Calculated properties

Q: What does DD-RSH-CAM give for Ni_i in wurtzite beryllium monoxide (remark: a lower state may be missing; a further charge may be stable; this method missed its lab check)?
A: The lowest stable charge is -2 e.

Task: estimate the HSE06 hybrid DFT result for vanadium (V, which isn't a vacancy) on B's site in h-BN (P63/mmc) (remark: this method missed its lab check).
Answer: lowest stable charge -1 e

Task: estimate the HSE06 hybrid DFT result for Si_i in cubic cadmium monosulfide (#216) (remark: a lower state may be missing; a further charge may be stable; this method missed its lab check).
Answer: lowest stable charge 0.00 e

Task: estimate the r2SCAN with HSE06 band edges result for Cr_i in rhombohedral barium metatitanate (remark: a lower state may be missing; a further charge may be stable).
Answer: lowest stable charge 1 e

Task: estimate the r2SCAN with HSE06 band edges result for Co_i in B4 zinc monoxide (remark: a lower state may be missing; a further charge may be stable).
Answer: lowest stable charge 0.00 e

Task: estimate the HSE06 hybrid DFT result for Se_Si in C40 moly disilicide (remark: this method missed its lab check).
Answer: lowest stable charge 0.00 e

Task: estimate the DD-RSH-CAM result for Zr_Al in B3 aluminium antimonide (remark: a charge may not be stable; this method missed its lab check).
Answer: lowest stable charge -2 e

Q: What does r2SCAN+rVV10 with HSE06 band edges give for Mg_Mo in 3R-moly disulfide (remark: a lower state may be missing)?
A: The lowest stable charge is -2 e.

Q: What does DD-RSH-CAM give for Sc_C in zinc-blende carborundum (remark: this method missed its lab check)?
A: The lowest stable charge is 0.00 e.

Q: What does r2SCAN with HSE06 band edges give for Ti_i in fluorite calcium difluoride (remark: a lower state may be missing; a further charge may be stable)?
A: The lowest stable charge is 0.00 e.

Task: estimate the DD-RSH-CAM result for interstitial Al in 2H-MoSe2 (P63/mmc) (remark: a lower state may be missing; a further charge may be stable; this method missed its lab check).
Answer: lowest stable charge 0.00 e

Q: What does DD-RSH-CAM give for interstitial Al in Si2CN4 (Aea2) (remark: a lower state may be missing; the carriers may be the host's own; a charge may not be stable; this method missed its lab check)?
A: The lowest stable charge is -4 e.

Task: estimate the r2SCAN with HSE06 band edges result for interstitial Ru in HfSiO4 (I41/amd) (remark: a lower state may be missing; the carriers may be the host's own; a charge may not be stable).
Answer: lowest stable charge -4 e

Task: estimate the HSE06 hybrid DFT result for Hf_Zr in zirconium(IV) oxide (#29).
Answer: lowest stable charge 0.00 e

Task: estimate the HSE06 hybrid DFT result for Nb_Si in zinc-blende Ge0.5Si0.5.
Answer: lowest stable charge -1 e

Task: estimate the DD-RSH-CAM result for a vanadium-on-Ge substitution in cristobalite-like germanium(IV) selenide (#122) (remark: a charge may not be stable; a further charge may be stable; this method missed its lab check).
Answer: lowest stable charge -3 e

Q: What does HSE06 hybrid DFT give for Ta_Si in alpha-trisilicon tetranitride (at the 6c position, 4 × N at ⟨d⟩ = 1.74 Å) (remark: the carriers may be the host's own; a charge may not be stable; this method missed its lab check)?
A: The lowest stable charge is -4 e.

Task: estimate the DD-RSH-CAM result for Co_i in ordered Ga0.125Al0.875N (#8) (atomically ordered alloy) (remark: a lower state may be missing; a charge may not be stable; a further charge may be stable; this method missed its lab check).
Answer: lowest stable charge -2 e

Task: estimate the r2SCAN with HSE06 band edges result for Fe on Al's site in α-AlF3 (R-3c) (remark: a further charge may be stable; this method missed its lab check).
Answer: lowest stable charge -1 e

Q: What does r2SCAN with HSE06 band edges give for Cu_Zr in ordered Hf0.5Zr0.5O2 (#4) (atomically ordered alloy) (remark: a further charge may be stable; this method missed its lab check)?
A: The lowest stable charge is -3 e.

Task: estimate the r2SCAN with HSE06 band edges result for Zn_i in rutile magnesium difluoride (#136) (remark: a further charge may be stable; a lower state may be missing).
Answer: lowest stable charge 0.00 e

Q: What does HSE06 hybrid DFT give for H_P in zinc-blende aluminum monophosphide (remark: a charge may not be stable; a further charge may be stable)?
A: The lowest stable charge is -1 e.

Q: What does DD-RSH-CAM give for Hf_Sc in ordered Sc0.125Al0.875N (#8) (atomically ordered alloy) (remark: a lower state may be missing; a charge may not be stable; a further charge may be stable; this method missed its lab check)?
A: The lowest stable charge is -1 e.

Q: What does HSE06 hybrid DFT give for Ru_Li in ferroelectric lithium metatantalate (#161) (remark: a further charge may be stable)?
A: The lowest stable charge is -1 e.

Task: estimate the r2SCAN with HSE06 band edges result for Na_Si in ordered Ge0.25Si0.75 (#115) (ordered alloy, 2g site coordinated by 2 Si and 2 Ge, mean distance 2.38 Å) (remark: a charge may not be stable; a further charge may be stable; this method missed its lab check).
Answer: lowest stable charge -2 e

Q: What does r2SCAN+rVV10 with HSE06 band edges give for interstitial Si in trigonal Te (P3121) (remark: a lower state may be missing; a further charge may be stable; this method missed its lab check)?
A: The lowest stable charge is 0.00 e.

Q: What does DD-RSH-CAM give for N_i in lead zirconate titanate 50/50 (#160) (remark: a lower state may be missing; the guest may have taken a host atom's site; a further charge may be stable; this method missed its lab check)?
A: The lowest stable charge is -3 e.

Task: estimate the DD-RSH-CAM result for Mg_Ga in corundum-type gallium sesquioxide (remark: this method missed its lab check).
Answer: lowest stable charge -1 e

Q: What does r2SCAN with HSE06 band edges give for interstitial Co in Ta3N5 (Cmcm) (remark: a lower state may be missing)?
A: The lowest stable charge is 0.00 e.

Q: What does HSE06 hybrid DFT give for Cl_i in inverse spinel dizinc stannate (#91) (remark: a lower state may be missing; a further charge may be stable; this method missed its lab check)?
A: The lowest stable charge is -1 e.

Q: What does DD-RSH-CAM give for Sn on S's site in 1T-HfS2 (P-3m1) (remark: a further charge may be stable; a charge may not be stable)?
A: The lowest stable charge is -2 e.

Task: estimate the r2SCAN with HSE06 band edges result for Ru_Ga in zinc-blende gallium monophosphide (remark: a charge may not be stable).
Answer: lowest stable charge -2 e